Computed values

At the r2SCAN+rVV10 level, ScAgRbF$_6$ in I$\bar{4}$m2 (remark: the magnetic order is undecided) shows a net magnetization of 0.11 μB per atom.
According to DFT-r2SCAN, U$_4$Li$_3$O$_{12}$ in Im$\bar{3}$ (remark: the magnetic order is undecided) has a net magnetization of 0.16 μB per atom.
According to DFT-PBE, GaVRu$_2$ in Fm$\bar{3}$m has a net magnetization of 0.00 μB per atom.
According to DFT-r2SCAN, ZnCo$_2$Mn$_2$ in R$\bar{3}$m has a net magnetization of 2.07 μB per atom.
At the r2SCAN+U level, Ir$_2$PdFeO$_6$ in Cmmm shows a net magnetization of 0.23 μB per atom.
According to r2SCAN+rVV10, SrKI$_3$ in Pnma has a net magnetization of 0.00 μB per atom.
At the r2SCAN+rVV10 level, Pt$_3$Cu$_2$S$_4$ in P2$_1$/c shows a net magnetization of 0.00 μB per atom.
According to DFT-r2SCAN, Na3CrCl6 in P-31c has a net magnetization of 0.30 μB per atom.
According to DFT-PBE, Sn$_{13}$Mg$_3$ in Im$\bar{3}$m has a net magnetization of 0.00 μB per atom.
According to r2SCAN+rVV10, Ta3MoS8 in R3m has a net magnetization of 0.08 μB per atom.
At the r2SCAN+rVV10 level, Cs2MgHgF6 in P4/mmm shows a net magnetization of 0.00 μB per atom.
According to DFT-r2SCAN, PuCaBa$_2$O$_6$ in P2$_1$/c (remark: the magnetic order is undecided) has a net magnetization of 0.20 μB per atom.
According to DFT-r2SCAN, OsLi$_5$O$_6$ in C2/m has a net magnetization of 0.00 μB per atom.
At the DFT-r2SCAN level, AlTiGe in I4$_1$/amd shows a net magnetization of 0.00 μB per atom.
According to r2SCAN+rVV10, HfGeTe$_4$ in Pmn2$_1$ has a net magnetization of 0.00 μB per atom.
According to DFT-r2SCAN, TaCsF$_6$ in Fm$\bar{3}$m has a net magnetization of 0.00 μB per atom.
At the DFT-PBE level, Pt$_3$Zr$_5$ in P6$_3$/mcm shows a net magnetization of 0.00 μB per atom.
According to DFT-r2SCAN, Li2TiWO6 in R3 has a net magnetization of 0.00 μB per atom.
At the DFT-r2SCAN level, CrCoLa$_2$O$_6$ in R$\bar{3}$ shows a net magnetization of 0.30 μB per atom.
According to r2SCAN+rVV10, Mg$_2$BaSb$_2$ in I4/mmm has a net magnetization of 0.00 μB per atom.
At the r2SCAN+U level, Ba6Mo2Tc3O18 in R-3m (remark: the magnetic order is undecided) shows a net magnetization of 0.10 μB per atom.
At the DFT-r2SCAN level, GdYFe4 in R-3m shows a net magnetization of 0.06 μB per atom.
According to DFT-r2SCAN, TeO$_2$ in Pna2$_1$ has a net magnetization of 0.00 μB per atom.
According to DFT-r2SCAN, TaMgCsO$_4$ in P$\bar{1}$ has a net magnetization of 0.00 μB per atom.
According to DFT-PBE, RbAuI$_4$O$_{12}$ in C2 has a net magnetization of 0.00 μB per atom.
At the r2SCAN+rVV10 level, NbSiBr$_7$Cl in C2/m shows a net magnetization of 0.00 μB per atom.
At the DFT-r2SCAN level, K$_3$NaS$_2$O$_8$ in P$\bar{3}$m1 shows a net magnetization of 0.00 μB per atom.
At the DFT-PBE level, Li$_8$B$_7$ in P$\bar{6}$m2 shows a net magnetization of 0.00 μB per atom.
At the DFT-r2SCAN level, RbCdIn2P3 in P3m1 shows a net magnetization of 0.00 μB per atom.
According to rev-vdW-DF2, Y$_2$LiTeBr$_5$ in Pm has a net magnetization of 0.00 μB per atom.
At the r2SCAN+rVV10 level, SnRbCl$_3$ in Pnma shows a net magnetization of 0.00 μB per atom.
At the DFT-r2SCAN level, NaFeMoO5 in C2/c shows a net magnetization of 0.00 μB per atom.